DFT results

crystal & case & method & remark & result \\
\hline
dissociative electron capture by gaseous BH$_{2}$F to give BHF + H⁻ & - & r2SCAN-D4//ωB97X-D3(BJ) & not checked against measurements & 0 K thermochemical limit for the reaction 3.55 eV \\
Rh self-diffusion along the coincidence interface of Rh(111) with N-terminated WC-type TaN(0001) & matched at 16:13 surface cells, rotated by 13.9°, TaN strained by 1.5% and 1.5% & DFT-PBEsol & the same calculation in r2SCAN missed its lab check; an idealized interface & Rh monovacancy formation energy 0.44 eV; rhodium self-interstitial formation energy 4.87 eV \\
free-standing (110) slab of tetragonal (P42/nmc) HfO$_{2}$ with 12 cation layers & indexed on a 3.6 × 3.6 × 5.2 Å cell, bare & r2SCAN on r2SCAN+rVV10 geometries & not checked against measurements & ΔE$_{bulk}$ of the parent phase relative to the m-phase (P21/c) 147.5 meV per cation \\
C$_{2}$H$_{5}$* → CH$_{3}$CH* + H* on the Si-terminated tetragonal MoSi$_{2}$(112) surface & - & harmonic transition-state theory on r2SCAN+rVV10//rev-vdW-DF2 & the same calculation in rev-vdW-DF2 missed its lab check on barriers; the barrier may be too low, as DFT didn't follow the whole path & log10 of the forward rate constant in s⁻¹ at 200 °C -2.1; log10 of the forward rate constant in s⁻¹ at 300 °C 0.4; log10 of the forward rate constant in s⁻¹ at 400 °C 2.2; base-10 logarithm of the per-site reverse rate constant in s⁻¹ at 300 °C and unit coverages 3.5 \\
interstitial oxygen in amorphous indium gallium oxide (In:Ga = 1:2) & at a site where it rests at charge 0 as a peroxide ion, with O bonded to Ga at 1.90 Å, Ga at 2.05 Å, and O bonded to Ga at 1.97 Å, Ga at 2.01 Å & hybrid DFT (HSE06) & a learned potential made the glass; not checked against measurements, and a related check on crystals missed; a single hole may be bound too weakly; one site in one model; includes a lasting rearrangement of the glass & effective correlation energy U_eff -0.98 eV \\
gas-phase reaction TaBr$_{5}$ + N$_{2}$H$_{4}$ → Ta(NH$_{2}$NH)Br$_{4}$ + HBr & - & ωB97X-D3(BJ) & - & r(Ta–N) for the bond formed in the first product 1.95 Å; Mayer bond order of the first product's new tantalum–nitrogen bond 1.62; Hirshfeld charge of Ta in the first product 0.50 e; new H–Br bond length in the second product 1.42 Å; Mayer bond order of the new H-Br bond in the second product 0.99 \\
a single Mo adatom on α-cristobalite SiO2(101) with 4.9 Cl per nm² & unreacted with the surface & HSE06+D3(BJ)//r2SCAN+rVV10 & the same calculation in r2SCAN+rVV10 missed its lab check; rests on an intact structure that is metastable against reacting with the surface & adatom binding energy E$_{b}$, free-atom reference (positive = bound) 0.40 eV \\
one Ni atom on a free-standing 1H-WSe$_{2}$ sheet with an O impurity on one Se site of the upper surface & - & RPBE on r2SCAN+rVV10 geometries & not checked against measurements & crossing barrier from the upper face to the lower face, with the landed adatom as initial state 2.23 eV; energy barrier for penetration through the sheet from below, measured from the landing site 2.64 eV \\